Simulation summary

## zinc blende GaP, point defect Sc_Ga, charge state 0
r²SCAN results
remark: such values missed their lab check, which had only other elements; one k-point can split like atoms by about 0.3 eV
initial-state P 2p core-level shift (CLS) in binding energy vs. pristine bulk, mean over 4 atoms 2.5 Å from the defect centre: -0.48 eV
initial-state Ga 2p core-level shift (CLS) in binding energy vs. pristine bulk, mean over 11 atoms 3.9 Å from the defect centre: 0.00 eV
initial-state P 2p core-level shift (CLS) in binding energy vs. pristine bulk, mean over 4 atoms 4.5 Å from the defect centre: 0.03 eV
initial-state Ga 2p BE shift vs. pristine bulk (one atom, 5.4 Å from defect center): 0.02 eV